rev-vdW-DF2 run on B6N5Sb (R32) (remark: doubtful) finished: average electron effective mass = 0.92 m_0
MACE-MPA-0 (machine-learned potential) run on hexagonal Ti3V2Ge3 (P63/mcm, No. 193) finished: B0 = 160 GPa
DFT-PBEsol run on orthorhombic GeSiO4 (P21212, No. 18), +2.4% (100) biaxial strain, out-of-plane dimension fixed finished: lowest optical phonon frequency at Γ (imaginary shown as negative) = 219.1 cm^-1, mean high-frequency relative permittivity = 4.157, long-wavelength refractive index n∞ averaged over polarisation directions = 2.039
DFT-PBE run on monoclinic Nb3AsP2 (Cm, No. 8), 50% unlike-species pairs, Cm ordering finished: E_form = -0.9 eV/atom
HSE06@PBE run on monoclinic cesium hydrogen sulfate, (100) in-plane biaxial strain of -1.5% finished: calculated bandgap energy = 7.2 eV
DFT-PBEsol run on tetragonal BaCaGe2O6 (P4/mmm, No. 123) finished: E_form = -2.3 eV/atom
DFT-PBEsol run on rhombohedral Li8GeO6 (R-3, No. 148) finished: modulus of rigidity (Hill average) = 67.75 GPa, Young's modulus (Voigt–Reuss–Hill average) = 167.8 GPa, elastic modulus C11 = 198.9 GPa, elastic modulus C12 = 70.16 GPa, elastic modulus C13 = 57.90 GPa
DFT-r2SCAN run on LuTeVO6 (P-31c) finished: maximum local spin moment = 0.000 μ_B